Simulation summary

Q: What does HSE06 give for Ir at the Al position in rhombohedral aluminum fluoride (remark: this charge state isn't settled)?
A: The r_min(Ir–F), charge state q = -1 is 2.01 Å, the Δr(Ir) from the lattice site, q = -1 is 0.00 Å, the r_min(Ir–F), charge state q = -2 is 1.99 Å, the Δr(Ir) from the lattice site, q = -2 is 0.33 Å, the r_min(Ir–F), charge state q = -4 is 1.99 Å and the Δr(Ir) from the lattice site, q = -4 is 0.40 Å.